Simulation summary

1. Cs2CuHgF6 (I4/mmm): r²SCAN shifted to the HSE06 gap direct absorption edge (α = 1 μm⁻¹) 4.28 eV, computed absorption onset relative to the band gap 0.22 eV, direct absorption edge (α = 10 μm⁻¹) 4.45 eV, α_dir(589 nm) 0.00 per μm, η_max of an ideal 0.5 μm thick solar cell (direct transitions only) 0.0 %
2. Sr2NpHfO6 (C2/m): r²SCAN shifted to the HSE06 gap direct absorption edge (α = 1 μm⁻¹) 4.02 eV, computed absorption onset relative to the band gap 0.25 eV, direct absorption edge (α = 10 μm⁻¹) 5.37 eV, α_dir(589 nm) 0.00 per μm, η_max of an ideal 0.5 μm thick solar cell (direct transitions only) 0.1 %
3. Cs3K2NpO6 (C2/m): r²SCAN shifted to the HSE06 gap+SOC direct absorption edge (α = 1 μm⁻¹) 3.44 eV, computed absorption onset relative to the band gap 0.49 eV, direct absorption edge (α = 10 μm⁻¹) 4.61 eV, α_dir(589 nm) 0.00 per μm, η_max of an ideal 0.5 μm thick solar cell (direct transitions only) 2.4 %
4. Cs3GdO3 (C2/m): r²SCAN+rVV10 shifted to the HSE06 gap direct absorption edge (α = 1 μm⁻¹) 3.90 eV, computed absorption onset relative to the band gap 0.38 eV, direct absorption edge (α = 10 μm⁻¹) 5.09 eV, α_dir(589 nm) 0.00 per μm, η_max of an ideal 0.5 μm thick solar cell (direct transitions only) 0.1 %
5. NaLiPaCl6 (P-31c): r²SCAN+rVV10 shifted to the HSE06 gap direct absorption edge (α = 1 μm⁻¹) 3.47 eV, computed absorption onset relative to the band gap 0.04 eV, direct absorption edge (α = 10 μm⁻¹) 6.67 eV, α_dir(589 nm) 0.00 per μm, η_max of an ideal 0.5 μm thick solar cell (direct transitions only) 0.3 %
6. K7BaLu2B15O30 (R32): r²SCAN shifted to the HSE06 gap direct absorption edge (α = 1 μm⁻¹) 6.92 eV, computed absorption onset relative to the band gap 0.76 eV, direct absorption edge (α = 10 μm⁻¹) 7.85 eV, α_dir(589 nm) 0.00 per μm, η_max of an ideal 0.5 μm thick solar cell (direct transitions only) 0.0 %
7. TmCuS2 (Pnma): r²SCAN shifted to the HSE06 gap (remark: 4f levels left out) direct absorption edge (α = 1 μm⁻¹) 3.01 eV, computed absorption onset relative to the band gap 0.32 eV, direct absorption edge (α = 10 μm⁻¹) 3.40 eV, α_dir(589 nm) 0.00 per μm, η_max of an ideal 0.5 μm thick solar cell (direct transitions only) 4.1 %
8. K2Zn4Mn2Si4O15 (Imm2): r²SCAN+U shifted to the HSE06 gap direct absorption edge (α = 1 μm⁻¹) 4.42 eV, computed absorption onset relative to the band gap 1.24 eV, direct absorption edge (α = 10 μm⁻¹) 6.08 eV, α_dir(589 nm) 0.00 per μm, η_max of an ideal 0.5 μm thick solar cell (direct transitions only) 0.3 %
9. BaAg2CuF6 (P21/c): r²SCAN shifted to the HSE06 gap direct absorption edge (α = 1 μm⁻¹) 3.78 eV, computed absorption onset relative to the band gap 0.12 eV, direct absorption edge (α = 10 μm⁻¹) 7.07 eV, α_dir(589 nm) 0.00 per μm, η_max of an ideal 0.5 μm thick solar cell (direct transitions only) 0.3 %
10. BaEu2I6 (P-31m): r²SCAN+rVV10 shifted to the HSE06 gap direct absorption edge (α = 1 μm⁻¹) 3.50 eV, computed absorption onset relative to the band gap 0.10 eV, direct absorption edge (α = 10 μm⁻¹) 3.91 eV, α_dir(589 nm) 0.00 per μm, η_max of an ideal 0.5 μm thick solar cell (direct transitions only) 1.2 %
11. K2MnSi3O8 (P1): r²SCAN+U shifted to the HSE06 gap direct absorption edge (α = 1 μm⁻¹) 5.28 eV, computed absorption onset relative to the band gap 1.23 eV, direct absorption edge (α = 10 μm⁻¹) 7.68 eV, α_dir(589 nm) 0.00 per μm, η_max of an ideal 0.5 μm thick solar cell (direct transitions only) 0.0 %
12. Rb2TcBr4F2 (C2/m): r²SCAN+rVV10 shifted to the HSE06 gap direct absorption edge (α = 1 μm⁻¹) 3.01 eV, computed absorption onset relative to the band gap 0.16 eV, direct absorption edge (α = 10 μm⁻¹) 3.28 eV, α_dir(589 nm) 0.00 per μm, η_max of an ideal 0.5 μm thick solar cell (direct transitions only) 4.1 %